First-principles data

MACE-MPA-0 (machine-learned potential) predicts that Zn4CdS4Te (space group #160) has a volume per atom of 23 Å³/atom.
DFT-PBEsol predicts that Al3BN3Sb (space group #156) has a volume per atom of 13 Å³/atom.
DFT-r2SCAN gives Mo2Si (space group #189) a D_calc of 8.372 g/cm3, a mean nearest-neighbour distance of 2.530 Å, a cell length a of 6.892 Å, a lattice constant c of 3.182 Å and an avg. 1NN shell distance (Mo site) of 2.699 Å.
DFT-PBEsol gives Sr2GaO4 (space group I4/mmm) a wavenumber of the lowest-lying optical phonon at the Brillouin zone centre (negative if imaginary) of 107.1 cm⁻¹.